Calculated properties

## ZnZrPd2 in #194, fixed MgZrPd2 cell
r²SCAN results
B0: 117 GPa